{"compound": "ScGa3P4 (scandium gallium phosphide)", "space_group": "I-42m", "system": "(110) surface plane, atoms: as cut", "method": "r²SCAN+rVV10", "ionisation potential (IP) with the slab's exchange-correlation functional [eV]": 5.35, "electron affinity calculated with the slab's functional [eV]": 3.80}
{"compound": "Ba2ZnAs2", "space_group": "Ibam", "system": "(100) surface", "method": "r²SCAN+rVV10", "ionisation potential (IP) with the slab's exchange-correlation functional [eV]": 2.84, "electron affinity calculated with the slab's functional [eV]": 1.97}